First-principles data

When NaBaNb2O6 (P4/mmm) is calculated with vdW-DF-C09, the DOS within ~0.4 eV of E_F is 0.173 states/eV per atom.

When the neutral V(Te) defect (site 2 of 2) in Pt4SSe5Te2 (Pm) (24-atom cell) is calculated with OFR2, the DOS within ~0.4 eV of E_F is 0.332 states/eV per atom.

When Ti3FePd12 (P-6m2) is calculated with PBEsol (remark: doubtful: the average over energy may be far from the value at the Fermi level itself, and can even change the other way), the DOS within ~0.4 eV of E_F is 0.577 states/eV per atom and the spin polarization near the Fermi level is -16.47 %.

We ran HSE06 on SrInAlGe2 (P3m1) and found that its DOS within ~0.4 eV of E_F is 0.086 states/eV per atom.

We ran r2SCAN+rVV10 on TaTiCoRu5 (Pm) and found that its DOS within ~0.4 eV of E_F is 1.091 states/eV per atom.

We ran HLE17 on MgMo2Si2 (P4/mbm) and found that its DOS within ~0.4 eV of E_F is 0.229 states/eV per atom.

We ran TM on the Hf(Ta) defect in TaIrCoAl (P4mm) (1 in 8) and found that its DOS within ~0.4 eV of E_F is 0.626 states/eV per atom.

When the Li(Mo) defect in A15 Mo3Ge (Pm-3n) (1 in 24) is calculated with r2SCAN, the DOS within ~0.4 eV of E_F is 0.477 states/eV per atom.

We ran r2SCAN on the F(N) defect in Zr4BN2 (Cmcm) (1 in 12) and found that its DOS within ~0.4 eV of E_F is 0.378 states/eV per atom.

We ran HSE06 on the As(N) defect (site 4 of 6) in NbW6CN6 (P3m1) (16.7% As) and found that its DOS within ~0.4 eV of E_F is 0.312 states/eV per atom.

We ran PBEsol on a neutral Pt vacancy (site 4 of 5) in MoFePt14 (P4/mmm) (32-atom cell) and found that its DOS within ~0.4 eV of E_F is 1.051 states/eV per atom, its spin polarization near the Fermi level is -0.72 %, its net spin magnetic moment per cell is 8.373 μB and its maximum spin magnetic moment on a single atom is 3.262 μB.

We ran HSE06 on a neutral Mn-on-Rh antisite in Ca2MnRh3 (R-3m) (36-atom cell) and found that its DOS within ~0.4 eV of E_F is 0.353 states/eV per atom, its spin polarization near the Fermi level is -0.03 %, its net spin magnetic moment per cell is 4.403 μB and its maximum spin magnetic moment on a single atom is 4.181 μB.

We ran HSE06 on a neutral Al vacancy in Heusler HfNi2Al (Fm-3m) (32-atom cell) and found that its DOS within ~0.4 eV of E_F is 0.467 states/eV per atom.

We ran PBEsol on Zr substituting for Mo in Mo (Im-3m) (1 in 32) and found that its DOS within ~0.4 eV of E_F is 0.644 states/eV per atom.

We ran PBEsol on Y6BS5 (C2/m) and found that its DOS within ~0.4 eV of E_F is 0.332 states/eV per atom, its isotropic shear modulus μ (Hill approximation) is 61.93 GPa, its modulus of elasticity (Hill average) is 153.0 GPa, its Poisson's ratio (Hill) is 0.235, its longitudinal wave velocity of the polycrystalline aggregate is 6.094 km/s and its polycrystalline shear wave velocity is 3.585 km/s.

When the neutral H(i) defect in PdAu12Ag3 (P4/mmm) (32-atom cell) is calculated with PBEsol, the DOS within ~0.4 eV of E_F is 0.308 states/eV per atom.